DFT results

Al4SbAs3 [P-43m] (uniaxial strain ∥ [001]: +3%) was studied in PBEsol+D3(BJ), where its computed VBM–CBM gap equals 0.54 eV.